Calculations on an In atom (bonded to 6 O at 2.10 to 2.34 Å) in amorphous InGaZnO4 generated with a cooling rate of 3 K/ps (defect-free, melt-quenched sample 7) with LAK on r2SCAN geometries (remark: such values missed their lab check, which had only other elements; a learned potential made the glass; the sign means little, as η is near 1) yield a quadrupole coupling C_Q of ¹¹⁵In of -179 MHz.